First-principles data

crystal, space group, system, functional, remark, result
Mg-Ni-Zn compound Mg17NiZn11, Cm, -, DFT-PBE, -, magnetization M 0.0 Bohr magnetons per atom
tungsten molybdenum oxide W3MoO12, I4mm, at p = 6 GPa, DFT-PBEsol, -, volume change -3.179 %
RuCo3Ge2Si2, Cm, -2% isotropic strain within the (001) plane, DFT-PBEsol, -, unit cell dimension a 11.18 Å; lattice constant b 3.620 Å; c-axis lattice parameter 5.007 Å; ρ 7.976 g/cc; mean distance to the closest neighbouring atom 2.317 Å; shortest Ge nearest-neighbour distance 2.308 Å
scandium gallium oxide ScGaO3, C2/m, -, optB88-vdW, doubtful, conduction-band effective mass 1.19 m_0